Computed values

Calculations on rhodium in an interstitial position in diamond cubic Si in Fd-3m, no. 227 (charge 0, spin 1/2, about C2v symmetry, nucleus: Si with 4 Si at 2.35 to 2.36 Å, 4.53 Å from the atom with the most spin, mean of 4 alike) with r²SCAN on HSE06 geometries (remark: sensitive to the k-mesh) yield a site spin magnetisation (Voronoi-cell integration) of 0.017 electrons. With DD-PBE0 on HSE06 geometries, we obtain for boron in an interstitial position in 4H-SiC (4H polytype, charge +2, spin 1/2, about C3v symmetry, nucleus: Si with 4 C at 1.88 to 1.91 Å, 3.93 Å from the atom with the most spin, mean of 3 alike) a site spin magnetisation (Voronoi-cell integration) of 0.004 electrons.